Calculated properties

Formula & Space group & Case & Theory & Remark & Surface energy γ [J m-2] \\
\hline
Sr2In3Bi2 & C2/m & (100) facet, slab thickness = 16.8 Å & PBEsol & - & 0.44 \\
Y2MnAsO8 & I-4m2 & (100) facet, slab thickness = 3.5 Å & r2SCAN+rVV10 & doubtful: it includes the strain energy of another functional's geometry & 0.86 \\
HfVGe & P4/nmm & (001) facet, slab thickness = 7.2 Å & PBEsol & - & 2.43 \\
Zr5Ru4Cu & P4/mmm & (101) facet, slab thickness = 12.6 Å & r2SCAN+SOC & doubtful: it includes the strain energy of another functional's geometry & 2.55 \\
SrMgLaIn & F-43m & (110) surface, 11.2 Å film & PET-OMAD-S (machine-learned potential) & - & 0.54 \\
Ag2Zn2TeO6 & C2/m & (010) facet, slab thickness = 13.8 Å & LDA & doubtful: it includes the strain energy of another functional's geometry & 0.79 \\
Ga3AlN4 & Cm & (010) surface, 7.9 Å film & PET-OMat-S (machine-learned potential) & - & 1.82 \\
MgY2Se3 & I4/mmm & (100) facet, slab thickness = 7.9 Å & mBEEF & doubtful: it includes the strain energy of another functional's geometry & 0.81 \\
Np2NSb & R-3m & (11-20) surface, 5.0 Å film & MACE-MPA-0 (machine-learned potential) & - & 1.02 \\
Au4Ag3Sn2 & C2/m & (100) facet, slab thickness = 8.7 Å & HSE06 & doubtful: it includes the strain energy of another functional's geometry & 0.64 \\
RbCu2I3 & Pnma & (100) surface, 13.9 Å film & SCAN+rVV10 & doubtful: it includes the strain energy of another functional's geometry & 0.13 \\
Ru4FeGa5 & P4/mmm & (110) facet, slab thickness = 8.4 Å & HSE06 & doubtful: it includes the strain energy of another functional's geometry & 1.63 \\
MgAgCu2 & I4/mmm & (100) facet, slab thickness = 7.7 Å & SCAN+rVV10 & doubtful: it includes the strain energy of another functional's geometry & 1.34 \\
MgPtNiAl & F-43m & (110) facet, slab thickness = 4.3 Å & HSE06 & doubtful: it includes the strain energy of another functional's geometry & 1.26 \\
PtTe & P42/mmc & (101) surface, 13.6 Å film & PET-OMAD-S (machine-learned potential) & - & 0.62 \\
TiPt5 & Cmmm & (100) facet, slab thickness = 5.8 Å & TM & doubtful: it includes the strain energy of another functional's geometry & 2.68 \\
CaMg2Ir & Cmcm & (110) facet, slab thickness = 11.7 Å & HSE06 & doubtful: it includes the strain energy of another functional's geometry & 1.03 \\
perite (PbBiO2Cl) & - & (110) facet, slab thickness = 10.2 Å & PBEsol & - & 0.43 \\
PdSe & P42/mmc & (101) surface, 6.3 Å film & r2SCAN+SOC & doubtful: it includes the strain energy of another functional's geometry & 0.52 \\
Hf2ZrCN2 & Immm & (001) facet, slab thickness = 9.7 Å & r2SCAN+SOC & - & 2.89 \\
Pd2B & Pnnm & (110) facet, slab thickness = 3.5 Å & PET-OMat-S (machine-learned potential) & - & 1.21 \\
Y4RuNi3 & P4/mmm & (110) facet, slab thickness = 9.5 Å & PBEsol & - & 1.35 \\
Cr3Mn4 & I4/mmm & (101) facet, slab thickness = 8.2 Å & SevenNet-l3i5 (machine-learned potential) & - & 3.20 \\
Ti4RuAg & P4/mmm & (110) facet, slab thickness = 4.2 Å & r2SCAN & - & 2.07 \\
Mg6Bi2N & Fm-3m & (111) facet, slab thickness = 15.6 Å & MACE-MPA-0 (machine-learned potential) & - & 0.37 \\
MgLaZnIn & F-43m & (110) facet, slab thickness = 7.7 Å & r2SCAN & - & 0.81 \\
TiV2Mn & Immm & (100) facet, slab thickness = 8.8 Å & MACE-MPA-0 (machine-learned potential) & - & 2.51 \\
CsNa2TaS4 & I-42m & (100) surface, 7.2 Å film & TM & doubtful: it includes the strain energy of another functional's geometry & 0.25 \\
AlSnS2 & I4/mcm & (100) facet, slab thickness = 15.6 Å & optB86b-vdW & doubtful: it includes the strain energy of another functional's geometry & 0.28 \\
Li4IrO4 & I4/m & (101) facet, slab thickness = 9.8 Å & MACE-MPA-0 (machine-learned potential) & not the ground state & 0.62 \\
BaAu3Bi3 & P63/m & (0001) facet, slab thickness = 4.8 Å & r2SCAN & doubtful: it includes the strain energy of another functional's geometry & 0.53 \\
Hf4NbC2N3 & Cm & (010) facet, slab thickness = 4.5 Å & r2SCAN+D3(BJ) & - & 2.11 \\